Calculated properties

PtRuRe2Si2 (Pmn21) | PBEsol | formation energy: -0.28 eV/atom
Mo2WTa2 (Fmmm) | PBEsol | formation energy: -0.06 eV/atom